At the r²SCAN level, the germanium–gallium complex (Ge_Zr–Ga_Zr) in monoclinic ZrO2 (charge state -1) (remark: such values missed their lab check) shows an O 1s E_B(defective) − E_B(pristine) in the initial-state picture for an atom 3.0 Å from the defect centre of 0.10 eV, an O 1s E_B(defective) − E_B(pristine) in the initial-state picture for an atom 3.4 Å from the defect centre of -0.84 eV, an O 1s E_B(defective) − E_B(pristine) in the initial-state picture for an atom 3.7 Å from the defect centre of -0.04 eV, an O 1s E_B(defective) − E_B(pristine) in the initial-state picture for an atom 3.8 Å from the defect centre of 0.09 eV, an O 1s E_B(defective) − E_B(pristine) in the initial-state picture for an atom 3.9 Å from the defect centre of -0.18 eV and an O 1s E_B(defective) − E_B(pristine) in the initial-state picture for an atom 4.4 Å from the defect centre of -0.64 eV.